{"compound": "D024 TiPt3", "space_group": "P63/mmc", "system": "point defect Bi_Ti (site 2 of 2), on 1 of 12 sublattice sites", "method": "GGA-PBEsol", "energy of substitution [eV]": 3.79}
{"compound": "LaYTa2O8", "space_group": "C2", "system": "Nb substituting for Ta (site 1 of 2), 1 in 4", "method": "GGA-PBEsol", "energy of substitution [eV]": 0.40}
{"compound": "tetragonal Sr5O4", "space_group": "I4/m", "system": "point defect Ba_Sr (5-fold site), on 1 of 20 sublattice sites", "method": "HSE", "remark": "doubtful: it includes the strain energy of another functional's geometry", "energy of substitution [eV]": 0.49}
{"compound": "alpha-As2Te3", "space_group": "C2/m", "system": "point defect Fe_Te (site 3 of 3), on 1 of 18 sublattice sites", "method": "SevenNet-0 (machine-learned potential)", "remark": "doubtful: it includes the strain energy of another functional's geometry", "energy of substitution [eV]": 1.55}
{"compound": "hexagonal MoSTe", "space_group": "P63mc", "system": "point defect N_S, on 1 of 8 sublattice sites", "method": "MACE-MPA-0+D3(BJ) (machine-learned potential)", "energy of substitution [eV]": 2.10}
{"compound": "hexagonal Y3CuGeS7", "space_group": "P63", "system": "point defect Se_S (site 2 of 3), on 1 of 28 sublattice sites", "method": "r²SCAN+D3(BJ)-ATM", "energy of substitution [eV]": 0.53}
{"compound": "orthorhombic Ga7P3As4", "space_group": "Imm2", "system": "point defect Sn_Ga (site 4 of 7), on 1 of 14 sublattice sites", "method": "vdW-DF-C09", "remark": "doubtful: it includes the strain energy of another functional's geometry", "energy of substitution [eV]": 1.56}
{"compound": "cubic Ag4InBi", "space_group": "F-43m", "system": "point defect Sn_In, on 1 of 4 sublattice sites", "method": "vdW-DF-cx", "remark": "doubtful: it includes the strain energy of another functional's geometry", "energy of substitution [eV]": -0.20}
{"compound": "trigonal MnFe5Ge3", "space_group": "P-31m", "system": "point defect Co_Mn (8-fold site), on 1 of 4 sublattice sites", "method": "SevenNet-0 (machine-learned potential)", "energy of substitution [eV]": -0.01}
{"compound": "tetragonal Ta2Nb2Ru", "space_group": "I4/mmm", "system": "point defect Sc_Ta, on 1 of 10 sublattice sites", "method": "rev-vdW-DF2", "remark": "doubtful: it includes the strain energy of another functional's geometry", "energy of substitution [eV]": -0.01}
{"compound": "B20 RuGe", "system": "point defect Os_Ru, on 1 of 16 sublattice sites", "method": "optB86b-vdW", "remark": "doubtful: it includes the strain energy of another functional's geometry", "energy of substitution [eV]": 0.69}
{"compound": "tetragonal RuPt12Pd3", "space_group": "P4/mmm", "system": "point defect Cu_Pt (site 3 of 5), on 1 of 24 sublattice sites", "method": "AM05", "remark": "doubtful: it includes the strain energy of another functional's geometry", "energy of substitution [eV]": -0.23}
{"compound": "Ag2SbAlTe4", "space_group": "I-4", "system": "Zn substituting for Ag (site 2 of 2), 1 in 10", "method": "LDA", "remark": "doubtful: it includes the strain energy of another functional's geometry", "energy of substitution [eV]": 0.02}
{"compound": "monoclinic ordered Mg0.625Zn0.375", "space_group": "C2/m", "system": "point defect Au_Zn (next to 8 Mg and 4 Zn), on 1 of 12 sublattice sites", "method": "optB88-vdW", "remark": "doubtful: it includes the strain energy of another functional's geometry", "energy of substitution [eV]": -1.17}
{"compound": "Y3ZrO", "space_group": "R-3m", "system": "W substituting for Zr, 1 in 7", "method": "HSE", "remark": "doubtful: it includes the strain energy of another functional's geometry", "energy of substitution [eV]": 1.35}
{"compound": "orthorhombic MgCrPd6", "space_group": "Pmmm", "system": "vanadium substitutional on Cr, on 1 of 4 sublattice sites", "method": "GGA-PBEsol", "energy of substitution [eV]": -1.09}
{"compound": "CuAlSeTe", "space_group": "Cc", "system": "Sb substituting for Te, 1 in 8", "method": "PET-MAD-S 1.6 (machine-learned potential)", "energy of substitution [eV]": 1.20}
{"compound": "tetragonal TaIr5Al4", "space_group": "P4/mmm", "system": "point defect Nb_Ta, on 1 of 4 sublattice sites", "method": "HSE", "energy of substitution [eV]": 0.06}
{"compound": "monoclinic In3Ga3PAs5", "space_group": "Pm", "system": "point defect Sn_In (next to 2 As and 2 P), on 1 of 6 sublattice sites", "method": "PET-OMat-S (machine-learned potential)", "energy of substitution [eV]": 0.62}
{"compound": "Sr2SnO4", "space_group": "P42/ncm", "system": "P substituting for Sn, 1 in 4", "method": "MACE-MPA-0 (machine-learned potential)", "remark": "doubtful", "energy of substitution [eV]": 0.23}
{"compound": "orthorhombic CoNiB", "space_group": "Fdd2", "system": "point defect Fe_Co, on 1 of 8 sublattice sites", "method": "r²SCAN", "energy of substitution [eV]": 0.21}
{"compound": "monoclinic ordered In0.75Ga0.25As", "space_group": "Cm", "system": "point defect Pb_Ga (site 1 of 2), on 1 of 6 sublattice sites", "method": "r²SCAN+rVV10", "remark": "doubtful: it includes the strain energy of another functional's geometry", "energy of substitution [eV]": 1.08}
{"compound": "triclinic Hg10SSeTe8", "space_group": "P1", "system": "point defect Sb_Te (site 7 of 8), on 1 of 16 sublattice sites", "method": "LDA", "remark": "doubtful: it includes the strain energy of another functional's geometry", "energy of substitution [eV]": 0.72}
{"compound": "rhombohedral UCdO4", "space_group": "R-3m", "system": "point defect Tl_Cd, on 1 of 4 sublattice sites", "method": "HSE", "remark": "doubtful: it includes the strain energy of another functional's geometry", "energy of substitution [eV]": 2.12}
{"compound": "Ba2Ti5O9", "space_group": "P4/mmm", "system": "La substituting for Ba, 1 in 4", "method": "GGA-PBEsol", "energy of substitution [eV]": -0.86}
{"compound": "monoclinic ordered Zr0.5Ti0.5Au3", "space_group": "C2/m", "system": "point defect Hf_Zr, on 1 of 4 sublattice sites", "method": "r²SCAN", "energy of substitution [eV]": 0.16}
{"compound": "monoclinic Cd7S2Se3Te2", "space_group": "Cm", "system": "point defect Cl_Te (site 1 of 2), on 1 of 6 sublattice sites", "method": "r²SCAN+D3(BJ)-ATM+SOC", "remark": "doubtful: it includes the strain energy of another functional's geometry", "energy of substitution [eV]": -0.14}
{"compound": "orthorhombic Eu2OI2", "space_group": "Ibam", "system": "point defect S_O, on 1 of 6 sublattice sites", "method": "HSE", "remark": "doubtful: it includes the strain energy of another functional's geometry", "energy of substitution [eV]": 1.85}
{"compound": "monoclinic Ta3NbMoS10", "space_group": "Cm", "system": "point defect P_S (site 7 of 10), on 1 of 30 sublattice sites", "method": "PET-OMAD-S (machine-learned potential)", "remark": "doubtful: it includes the strain energy of another functional's geometry", "energy of substitution [eV]": 2.03}
{"compound": "Hf3NbMo2N6", "space_group": "R3", "system": "Zr substituting for Hf (site 3 of 3), 1 in 12", "method": "HSE", "energy of substitution [eV]": -0.05}
{"compound": "trigonal Ca3ZnAl3Ge2", "space_group": "P31m", "system": "point defect Cu_Ge, on 1 of 6 sublattice sites", "method": "r²SCAN+SOC", "remark": "doubtful: it includes the strain energy of another functional's geometry", "energy of substitution [eV]": 1.23}
{"compound": "orthorhombic AgTaS3", "space_group": "Cmcm", "system": "point defect Mg_Ag, on 1 of 6 sublattice sites", "method": "r²SCAN", "energy of substitution [eV]": -1.70}